DFT results

harmonic transition-state theory on r2SCAN+rVV10//rev-vdW-DF2 predicts that PF* dissociation to F* and P* on the Rh(111) surface (remark: the same calculation in rev-vdW-DF2 missed its lab check on barriers; the slab's lower magnetic state isn't used) has a log10 of the forward rate constant in s⁻¹ (200 °C) of 1.2, a log10 of the forward rate constant in s⁻¹ (300 °C) of 3.3, a log10 of the forward rate constant in s⁻¹ (400 °C) of 4.8 and a log10 of the backward rate constant in s⁻¹ (300 °C, per site at unit coverages) of 6.8.